DFT results

When Si substituting for C in Yb2CN2O2 in P-3m1 (1 in 4) is calculated with DFT (PBEsol), the density of states within about 0.4 eV of the Fermi level is 3.241 states/eV per atom.

When Co_Pd in PtPdNi6 in P4/mmm (1 out of 4) is calculated with r2SCAN+rVV10, the density of states within about 0.4 eV of the Fermi level is 1.061 states/eV per atom, the spin polarisation near the Fermi level is -71.24 %, the net spin moment of the cell is 23.57 μB and the largest spin moment on one atom is 2.009 μB.

When RePt3Fe4 in Fmm2 is calculated with DFT (r2SCAN) (remark: not the ground state; doubtful), the density of states within about 0.4 eV of the Fermi level is 0.884 states/eV per atom, the spin polarisation near the Fermi level is -19.50 % and the largest spin moment on one atom is 2.715 μB.

When Ba_La in LaCo4Al in P-6m2 (1 out of 6) is calculated with DFT (r2SCAN), the density of states within about 0.4 eV of the Fermi level is 0.847 states/eV per atom, the spin polarisation near the Fermi level is -47.78 %, the net spin moment of the cell is 32.25 μB and the largest spin moment on one atom is 1.845 μB.

When neutral C_i in RuPt12Pd3 in P4/mmm (32-atom host supercell) is calculated with DFT (PBEsol), the density of states within about 0.4 eV of the Fermi level is 1.431 states/eV per atom.

We ran DFT (r2SCAN) on neutral Cu_Si in Ag2CuSiS4 in I-4 (32-atom host supercell) (remark: doubtful: the average over energy may be far from the value at the Fermi level itself, and can even change the other way) and found that its density of states within about 0.4 eV of the Fermi level is 0.581 states/eV per atom.

We ran DFT (r2SCAN) on TaNbC in P3m1 and found that its density of states within about 0.4 eV of the Fermi level is 0.290 states/eV per atom.

We ran hybrid DFT (HSE06) on VIrRh4 in Cmmm and found that its density of states within about 0.4 eV of the Fermi level is 0.536 states/eV per atom.

When Sr3Sn5 in Cmcm is calculated with DFT (r2SCAN), the density of states within about 0.4 eV of the Fermi level is 0.381 states/eV per atom, the shear modulus (Hill average) is 21.31 GPa, the Young's modulus (Hill average) is 53.30 GPa, the Poisson's ratio (Hill average) is 0.251, the longitudinal speed of sound in a polycrystal is 3.383 km/s and the transverse speed of sound in a polycrystal is 1.951 km/s.

We ran DFT (PBEsol) on neutral V_As in Ti6ZnAs2 in P31m (54-atom host supercell) and found that its density of states within about 0.4 eV of the Fermi level is 0.881 states/eV per atom.

We ran optB88-vdW on Fe_Ru in RuB in Immm (25% Fe substitution) and found that its density of states within about 0.4 eV of the Fermi level is 0.426 states/eV per atom.

We ran DFT (r2SCAN) on Zn substituting for Al (site 3 of 4) in GaAl2N2As in P3m1 (1 in 16) and found that its density of states within about 0.4 eV of the Fermi level is 0.069 states/eV per atom.